DFT results

crystal, symmetry, method, remark, energy relative to the Pnma structure [meV/atom]
NiGe, P6/mmm, AM05, doubtful: it includes the strain energy of another functional's geometry, 87.56
HfSi (hafnium monosilicide), Cmcm, r²SCAN+rVV10, doubtful: it includes the strain energy of another functional's geometry, 3.53
AgTlTe, Cmcm, WC, doubtful: it includes the strain energy of another functional's geometry, 1.86
TiPtSi, P-62m, r²SCAN+rVV10, doubtful: it includes the strain energy of another functional's geometry, 45.32